Formula  Symmetry  Functional  Result
Bi3In5S12  C2/m, No. 12  DFT-r2SCAN  average atomic basin volume of bismuth from Bader analysis 22.6 Å^3; average atomic basin volume of indium from Bader analysis 15.4 Å^3; average atomic basin volume of sulfur from Bader analysis 26.9 Å^3
Sc2ZrIr3  Cmmm, No. 65  DFT-r2SCAN  average atomic basin volume of scandium from Bader analysis 9.6 Å^3; average atomic basin volume of zirconium from Bader analysis 12.2 Å^3; average atomic basin volume of iridium from Bader analysis 23.6 Å^3
LiCaMgSiN3  C2/m, No. 12  DFT-r2SCAN  average atomic basin volume of lithium from Bader analysis 3.3 Å^3; average atomic basin volume of calcium from Bader analysis 12.3 Å^3; average atomic basin volume of magnesium from Bader analysis 5.1 Å^3; average atomic basin volume of silicon from Bader analysis 3.3 Å^3; average atomic basin volume of nitrogen from Bader analysis 19.0 Å^3
LaNiIn  C2/m, No. 12  DFT-r2SCAN  average atomic basin volume of lanthanum from Bader analysis 23.8 Å^3; average atomic basin volume of nickel from Bader analysis 18.2 Å^3; average atomic basin volume of indium from Bader analysis 26.6 Å^3
Ca5Pb3  P63/mcm  DFT-r2SCAN  average atomic basin volume of calcium from Bader analysis 17.3 Å^3; average atomic basin volume of lead from Bader analysis 59.6 Å^3
La6Co2Cu  Immm, No. 71  DFT-r2SCAN  average atomic basin volume of lanthanum from Bader analysis 28.6 Å^3; average atomic basin volume of cobalt from Bader analysis 22.0 Å^3; average atomic basin volume of copper from Bader analysis 31.3 Å^3
HfRhIr  P63/mmc  DFT-r2SCAN  average atomic basin volume of hafnium from Bader analysis 11.6 Å^3; average atomic basin volume of rhodium from Bader analysis 16.8 Å^3; average atomic basin volume of iridium from Bader analysis 19.1 Å^3
CsCuZn2Cl6  C2/c, No. 15  r²SCAN+rVV10  average atomic basin volume of cesium from Bader analysis 37.9 Å^3; average atomic basin volume of copper from Bader analysis 17.3 Å^3; average atomic basin volume of zinc from Bader analysis 12.6 Å^3; average atomic basin volume of chlorine from Bader analysis 31.5 Å^3
Ca3Zn4Si2  C2/m, No. 12  DFT-r2SCAN  average atomic basin volume of calcium from Bader analysis 14.2 Å^3; average atomic basin volume of zinc from Bader analysis 22.1 Å^3; average atomic basin volume of silicon from Bader analysis 29.0 Å^3
Gd2Cl3  C2/m, No. 12  r²SCAN+rVV10  average atomic basin volume of gadolinium from Bader analysis 23.8 Å^3; average atomic basin volume of chlorine from Bader analysis 28.3 Å^3
Ca2YAu3  Cmmm, No. 65  DFT-r2SCAN  average atomic basin volume of calcium from Bader analysis 13.8 Å^3; average atomic basin volume of yttrium from Bader analysis 15.4 Å^3; average atomic basin volume of gold from Bader analysis 32.2 Å^3
TiNbAuAl  Pmmm  DFT-r2SCAN  average atomic basin volume of titanium from Bader analysis 10.8 Å^3; average atomic basin volume of niobium from Bader analysis 17.5 Å^3; average atomic basin volume of gold from Bader analysis 25.6 Å^3; average atomic basin volume of aluminum from Bader analysis 12.3 Å^3
PdAuZnIn  F-43m, No. 216  DFT-r2SCAN  average atomic basin volume of palladium from Bader analysis 18.1 Å^3; average atomic basin volume of gold from Bader analysis 20.8 Å^3; average atomic basin volume of zinc from Bader analysis 12.4 Å^3; average atomic basin volume of indium from Bader analysis 15.3 Å^3
Fe4Co  R-3m, No. 166  DFT-r2SCAN  average atomic basin volume of iron from Bader analysis 11.4 Å^3; average atomic basin volume of cobalt from Bader analysis 12.0 Å^3
LaCuC  C2/m, No. 12  DFT-r2SCAN  average atomic basin volume of lanthanum from Bader analysis 22.0 Å^3; average atomic basin volume of copper from Bader analysis 19.6 Å^3; average atomic basin volume of carbon from Bader analysis 15.0 Å^3
Co4RhPt3  C2/m  DFT-r2SCAN  average atomic basin volume of cobalt from Bader analysis 10.5 Å^3; average atomic basin volume of rhodium from Bader analysis 14.2 Å^3; average atomic basin volume of platinum from Bader analysis 16.3 Å^3
Ba6Zn2In  Immm, No. 71  DFT-r2SCAN  average atomic basin volume of barium from Bader analysis 40.1 Å^3; average atomic basin volume of zinc from Bader analysis 42.4 Å^3; average atomic basin volume of indium from Bader analysis 67.4 Å^3
CaGdNi2P2  P6_3/mmc, No. 194  DFT-r2SCAN  average atomic basin volume of calcium from Bader analysis 13.2 Å^3; average atomic basin volume of gadolinium from Bader analysis 16.4 Å^3; average atomic basin volume of nickel from Bader analysis 15.6 Å^3; average atomic basin volume of phosphorus from Bader analysis 22.1 Å^3
Ag2BeSnTe4  I-42m, No. 121  r²SCAN+rVV10  average atomic basin volume of silver from Bader analysis 24.6 Å^3; average atomic basin volume of beryllium from Bader analysis 3.2 Å^3; average atomic basin volume of tin from Bader analysis 26.4 Å^3; average atomic basin volume of tellurium from Bader analysis 39.9 Å^3
AcPdSbH  P3m1  DFT-r2SCAN  average atomic basin volume of actinium from Bader analysis 25.0 Å^3; average atomic basin volume of palladium from Bader analysis 21.6 Å^3; average atomic basin volume of antimony from Bader analysis 30.9 Å^3; average atomic basin volume of hydrogen from Bader analysis 6.8 Å^3
FeIr5  Cm, No. 8  DFT-r2SCAN  average atomic basin volume of iron from Bader analysis 9.4 Å^3; average atomic basin volume of iridium from Bader analysis 14.9 Å^3
ScNiB2  Pnma, No. 62  DFT-r2SCAN  average atomic basin volume of scandium from Bader analysis 9.7 Å^3; average atomic basin volume of nickel from Bader analysis 12.0 Å^3; average atomic basin volume of boron from Bader analysis 9.8 Å^3
SrCa5Cd4  P4/mmm, No. 123  DFT-r2SCAN  average atomic basin volume of strontium from Bader analysis 34.6 Å^3; average atomic basin volume of calcium from Bader analysis 18.9 Å^3; average atomic basin volume of cadmium from Bader analysis 43.8 Å^3
Mg3Cu2Ga3  Cmcm, No. 63  DFT-r2SCAN  average atomic basin volume of magnesium from Bader analysis 6.7 Å^3; average atomic basin volume of copper from Bader analysis 20.8 Å^3; average atomic basin volume of gallium from Bader analysis 24.7 Å^3
TlAcSn2Cl8  P-1  r²SCAN+rVV10  average atomic basin volume of thallium from Bader analysis 29.9 Å^3; average atomic basin volume of actinium from Bader analysis 24.4 Å^3; average atomic basin volume of tin from Bader analysis 22.9 Å^3; average atomic basin volume of chlorine from Bader analysis 28.4 Å^3
SrYNi2Si4  Amm2, No. 38  DFT-r2SCAN  average atomic basin volume of strontium from Bader analysis 16.5 Å^3; average atomic basin volume of yttrium from Bader analysis 15.1 Å^3; average atomic basin volume of nickel from Bader analysis 15.4 Å^3; average atomic basin volume of silicon from Bader analysis 18.7 Å^3
Ca2NiRhSn2  Pmc2_1, No. 26  DFT-r2SCAN  average atomic basin volume of calcium from Bader analysis 14.0 Å^3; average atomic basin volume of nickel from Bader analysis 20.4 Å^3; average atomic basin volume of rhodium from Bader analysis 26.2 Å^3; average atomic basin volume of tin from Bader analysis 26.7 Å^3
Y2PtCu3Al4  P-4m2, No. 115  DFT-r2SCAN  average atomic basin volume of yttrium from Bader analysis 15.9 Å^3; average atomic basin volume of platinum from Bader analysis 29.9 Å^3; average atomic basin volume of copper from Bader analysis 23.6 Å^3; average atomic basin volume of aluminum from Bader analysis 10.3 Å^3
V3Ni2Ir3  Immm, No. 71  DFT-r2SCAN  average atomic basin volume of vanadium from Bader analysis 9.0 Å^3; average atomic basin volume of nickel from Bader analysis 11.3 Å^3; average atomic basin volume of iridium from Bader analysis 17.9 Å^3
MgZr  P-3m1  DFT-r2SCAN  average atomic basin volume of magnesium from Bader analysis 17.8 Å^3; average atomic basin volume of zirconium from Bader analysis 27.2 Å^3
Ca2NiN2  C2/m, No. 12  DFT-r2SCAN  average atomic basin volume of calcium from Bader analysis 13.3 Å^3; average atomic basin volume of nickel from Bader analysis 16.7 Å^3; average atomic basin volume of nitrogen from Bader analysis 16.0 Å^3
K2BaNpF8  I-4m2, No. 119  r²SCAN+U  average atomic basin volume of potassium from Bader analysis 18.7 Å^3; average atomic basin volume of barium from Bader analysis 24.2 Å^3; average atomic basin volume of neptunium from Bader analysis 15.8 Å^3; average atomic basin volume of fluorine from Bader analysis 15.7 Å^3